Simulation summary

PBEsol predicts that MgCd2WO6 (R3) ([0001]–[11-20] shear strain: +4.5%) (remark: without LO-TO splitting) has a highest phonon wavenumber at q = 0 (without LO–TO splitting) of 801 cm^-1.

HSE06 predicts that Mg3Ge2ZnO6 (Pm) (lattice parameters set to Mg3Sn2ZnO6 values) has a calculated min. direct gap of 3.505 eV.

EV93 predicts that KSnF3 (P2_1/m) (remark: doubtful) has a harmonic average of the effective mass of holes over crystal directions of 2.632 mₑ.

PBEsol+SOC gives CsVI6 (C2/m) a net magnetization of 0.13 μ_B/atom.

MS2 gives K2TeS2 (Cmc2_1) (remark: doubtful: it includes the strain energy of another functional's geometry) a formation enthalpy of -0.94 eV per atom.

PBEsol predicts that W2IrRh (Cmmm) has a frequency of the lowest Γ-point optical mode (negative values denote imaginary frequencies) of 82.90 cm^-1, an electron-phonon coupling constant λ of 0.337 and an electronic mean free path ℓ at 300 K of 12.92 nm.

MACE-MPA-0 (machine-learned potential) gives SiTe2 (Fd-3m) a mean atomic volume of 26.9 Å³ per atom.

r2SCAN predicts that CuGeSb (P213) has a mean atomic volume of 19.6 Å³ per atom.